First-principles data

- HfO₄Si (#141), Hᵢ–Hᵢ pair: PBE0 transition level above valence band (+2/0) 4.24 eV, transition level above valence band (0/-2) 5.90 eV
- Ca₂GaZn₃ (20-1) (#8), CaZn-terminated, with Zn beneath: r2SCAN meta-GGA work function 2.78 eV